Calculated properties

Crystal  System  Theory  Remark  LDOS at EF (cation plane 7) [per eV per cation]  LDOS at EF (cation plane 8) [per eV per cation]
ferroelectric Pca2_1 Hf0.5Zr0.5O2(001) film sandwiched between Ti-terminated TiN(111) electrodes under short-circuit conditions  8 cation planes thick, ordered alloy, rock-salt TiN strained to fit the film, single domain, polarization counted from cubic fluorite, with Ge in place of all the outermost cations at its top interface, polarized away from the top interface, planes counted from the interface that the polarization points away from  r2SCAN+rVV10  not checked against measurements; an interface reacted; the film became distorted at an interface  0.036  0.30